[HISS] corundum (Al2O3), point defect Co_Al, N↑ − N↓ equivalent to 2 μB at q = 0 and 3 μB at q = -1, higher-lying local minimum at q = 0 (remark: a lower electronic state was found; such values missed their lab check): emission FWHM at 0 K for electron capture in charge state 0 = 0.79 eV, emission bandwidth at 0 K for hole capture by a center of charge -1 = 0.72 eV
[HISS] ordered Hf0.5Zr0.5O2 (space group Pc), V_O–Sc_Hf pair, at an O site coordinated by 2 Hf and 2 Zr (mean distance 2.19 Å), magnetic moment 1 μB in charge state 0 and 0 μB in charge state -1, metastable configuration in charge state 0 (remark: the host also self-traps holes; such values missed their lab check): emission bandwidth at 0 K for hole capture by a center of charge -1 = 0.51 eV
[HISS] monoclinic HfO2 (space group P2_1/c), V_O–Ti_Hf pair, O site with 3 Hf ligands, mean bond length 2.08 Å, net spin moment 0 μB when the charge is +2 and 1 μB when it is +1 (remark: such values missed their lab check): emission FWHM at 0 K for electron capture in charge state +2 = 0.61 eV
[DD-r2SCAN] wurtzite AlN, point defect Cr_Al, net spin moment: 1 μB for charge +2, 2 μB for charge +1 (remark: such values missed their lab check): emission FWHM at 0 K for electron capture in charge state +2 = 0.64 eV
[hybrid DFT (HSE06)] beta-SiC, point defect Cl_C, net spin moment: 1 μB for charge +2, 0 μB for charge +1 (remark: such values missed their lab check): emission FWHM at 0 K for electron capture in charge state +2 = 0.26 eV, emission bandwidth at 0 K for hole capture by a center of charge +1 = 0.27 eV
[HISS] wurtzite GaN (space group P6_3mc), S_N–Mn_Ga pair, net spin moment: 3 μB for charge +2, 4 μB for charge +1 (remark: the pair isn't bound at some charges; such values missed their lab check): emission FWHM at 0 K for electron capture in charge state +2 = 0.44 eV
[HISS] ZB GaAs, point defect Fe_i, N↑ − N↓ equivalent to 4 μB at q = +2 and 3 μB at q = +1, higher-lying local minimum at q = +1 (remark: such values missed their lab check): emission FWHM at 0 K for electron capture in charge state +2 = 0.13 eV, emission bandwidth at 0 K for hole capture by a center of charge +1 = 0.12 eV
[DFT (r2SCAN)] diamond cubic Si (space group Fd-3m), S_Si–N_Si pair, net spin moment: 0 μB for charge +1, 1 μB for charge 0 (remark: depends on the cell's size; such values missed their lab check): emission bandwidth at 0 K for hole capture by a center of charge 0 = 0.05 eV
[DD-r2SCAN] sinoite (Si2N2O), point defect Bi_Si, net spin moment: 0 μB for charge +1, 1 μB for charge 0 (remark: such values missed their lab check): emission FWHM at 0 K for electron capture in charge state +1 = 0.53 eV, emission bandwidth at 0 K for hole capture by a center of charge 0 = 0.55 eV
[hybrid DFT (HSE06)] beta-Si3N4, point defect Ta_i, net spin moment: 2 μB for charge +1, 1 μB for charge 0 (remark: such values missed their lab check): emission FWHM at 0 K for electron capture in charge state +1 = 0.51 eV, emission bandwidth at 0 K for hole capture by a center of charge 0 = 0.53 eV
[DFT (r2SCAN)] C (space group Fd-3m), H_i–N_C pair, net spin moment: 1 μB for charge +1, 0 μB for charge 0 (remark: such values missed their lab check): emission FWHM at 0 K for electron capture in charge state +1 = 0.62 eV
[HISS] antiferrodistortive TiSrO3, point defect V_Ti, N↑ − N↓ equivalent to 0 μB at q = 0 and 1 μB at q = -1, higher-lying local minimum at q = 0 (remark: a lower electronic state was found; one charge is never the lowest (negative U); depends on the cell's size; may include a distortion of the host itself; such values missed their lab check): emission FWHM at 0 K for electron capture in charge state 0 = 0.55 eV
[HISS] CaF2 (space group Fm-3m), point defect O_F, net spin moment: 1 μB for charge 0, 0 μB for charge -1 (remark: such values missed their lab check): emission FWHM at 0 K for electron capture in charge state 0 = 0.70 eV, emission bandwidth at 0 K for hole capture by a center of charge -1 = 0.68 eV
[DFT (r2SCAN)] zinc-blende Si0.5Ge0.5, point defect Au_Si, ordered alloy, total magnetic moment 2 μB for q = +1 and 1 μB for q = 0 (remark: the spin is unsure; a lower electronic state was found; such values missed their lab check): emission FWHM at 0 K for electron capture in charge state +1 = 0.05 eV
[DFT (r2SCAN)] zinc-blende GaP (space group F-43m), point defect Co_Ga, net spin moment: 2 μB for charge 0, 3 μB for charge -1 (remark: depends on the cell's size; such values missed their lab check): emission FWHM at 0 K for electron capture in charge state 0 = 0.12 eV, emission bandwidth at 0 K for hole capture by a center of charge -1 = 0.10 eV
[hybrid DFT (HSE06)] sphalerite ZnSe, point defect Se_i, net spin moment: 1 μB for charge +1, 0 μB for charge 0 (remark: such values missed their lab check): emission FWHM at 0 K for electron capture in charge state +1 = 0.19 eV
[DD-r2SCAN] monoclinic ZrO2 (space group P21/c), interstitial N, net spin 0 μB at charge +5 and 1 μB at charge +4, in a metastable form at charge +5 (remark: a lower electronic state was found; one charge is never the lowest (negative U); an unsure charge correction; such values missed their lab check): emission FWHM at 0 K for electron capture in charge state +5 = 0.57 eV
[DFT (r2SCAN)] bixbyite In2O3 (space group Ia-3), V_In–F_O pair, In site with 6 O ligands, mean bond length 2.19 Å, net spin moment 1 μB when the charge is -1 and 0 μB when it is -2 (remark: one charge is never the lowest (negative U); the host also self-traps holes; such values missed their lab check): emission bandwidth at 0 K for hole capture by a center of charge -2 = 0.32 eV
[hybrid DFT (HSE06)] zinc-blende CdTe, point defect Pd_Cd, net spin moment: 3 μB for charge +1, 2 μB for charge 0 (remark: such values missed their lab check): emission FWHM at 0 K for electron capture in charge state +1 = 0.11 eV
[DFT (r2SCAN)] zinc-blende AlAs, point defect V_As, net spin moment: 1 μB for charge 0, 0 μB for charge -1 (remark: one charge is never the lowest (negative U); such values missed their lab check): emission bandwidth at 0 K for hole capture by a center of charge -1 = 0.20 eV
[HISS] hexagonal La2O3 (space group P-3m1), point defect Ti_La, N↑ − N↓ equivalent to 1 μB at q = 0 and 0 μB at q = -1, higher-lying local minimum at q = -1 (remark: a lower electronic state was found; the host also self-traps holes; such values missed their lab check): emission bandwidth at 0 K for hole capture by a center of charge -1 = 0.51 eV
[DFT (r2SCAN)] cubic Y2O3 (space group Ia-3), point defect Zr_Y, Y site with 6 O ligands, mean bond length 2.28 Å, net spin moment 1 μB when the charge is 0 and 0 μB when it is -1, metastable geometry at charge -1 (remark: the host also self-traps holes; such values missed their lab check): emission bandwidth at 0 K for hole capture by a center of charge -1 = 0.49 eV
[HISS] rutile TiO2, point defect Ru_Ti, net spin moment: 2 μB for charge 0, 1 μB for charge -1 (remark: depends on the cell's size; the host also self-traps holes; such values missed their lab check): emission bandwidth at 0 K for hole capture by a center of charge -1 = 0.58 eV
[hybrid DFT (HSE06)] CuAu-I ordered In0.5Ga0.5As, point defect Au_Ga, net spin moment: 0 μB for charge 0, 1 μB for charge -1 (remark: the spin is unsure; such values missed their lab check): emission FWHM at 0 K for electron capture in charge state 0 = 0.09 eV, emission bandwidth at 0 K for hole capture by a center of charge -1 = 0.08 eV
[hybrid DFT (HSE06)] wurtzite BeO, point defect V_O, net spin moment: 0 μB for charge +2, 1 μB for charge +1 (remark: such values missed their lab check): emission FWHM at 0 K for electron capture in charge state +2 = 0.89 eV, emission bandwidth at 0 K for hole capture by a center of charge +1 = 0.94 eV